First-principles data

| Compound | Space group | Case | Functional | WF [eV] |
|---|---|---|---|---|
| (100) orthorhombic BaSr2RhO5 surface | No. 71 | film thickness 3.8 Å | PBEsol | 2.6 |
| SrPtAuSn2 | - | (100) film, thickness t ≈ 9 Å (ordered-cell indices), Ge substitution at the outermost Sn sites | r2SCAN | 4.0 |